First-principles data

## outward diffusion of Cl at the Al/Rh-terminated RhAl(110) surface, 1.3 Cl atoms/nm², from its most stable site 2.15 to 4.3 Å deep to that on the surface
r²SCAN+rVV10 on rescaled rev-vdW-DF2 geometries results
remark: not checked against measurements; the saddle leads to a state with a displaced host atom; not the effective barrier, as the route passes a lower minimum that would trap the atom
energy of the saddle point relative to the starting site, without zero-point energy: 0.03 eV

## inward oxygen diffusion at Mo3Si(110) (Si-terminated), 1.5 O atoms/nm², from its most stable site up to 2.15 Å deep to that 2.15 to 4.3 Å deep
rev-vdW-DF2 results
remark: not checked against measurements; not the effective barrier, as the route passes a lower minimum that would trap the atom
energy of the saddle point relative to the starting site, without zero-point energy: 0.72 eV

## outward diffusion of O at the Si-terminated hexagonal MoSi2(10-11) surface, the most weakly bound atom of an adsorbed layer of 5.6 O atoms/nm² (4 per cell), with the others left on the surface, from its most stable site up to 2.15 Å deep to that on the surface
r²SCAN+rVV10 on rescaled rev-vdW-DF2 geometries results
remark: not checked against measurements; the saddle leads to a state with a displaced host atom; not the effective barrier, as the route passes a lower minimum that would trap the atom
energy of the saddle point relative to the starting site, without zero-point energy: 0.12 eV

## inward diffusion of S at the Si-terminated PtSi(011) surface, axes b < a < c, 1.3 S atoms/nm², from its most stable site up to 2.37 Å deep to that 2.37 to 4.73 Å deep
RPBE on rescaled rev-vdW-DF2 geometries results
remark: not checked against measurements; a host atom moved far off its site; metastable, as a structure with a displaced host atom lies lower; the saddle leads to a state with a displaced host atom; not the effective barrier, as the route passes a lower minimum that would trap the atom
energy of the saddle point relative to the starting site, without zero-point energy: 0.81 eV